Computed values

TASK run on interstitial H near the interface of amorphous Al2O3 on amorphous SiO2, 1.5 Å into the amorphous Al2O3 from interface 1, bonded to 1 O at charge +1, bonded to 2 Al at charge -1 (remark: one site in one model; shallow levels aren't counted; its depth differs with its charge) finished: stable charge state at the VBM of amorphous Al2O3 = 1 e, most stable charge state when E_F lies at the CBM of a-Al2O3 = -1 e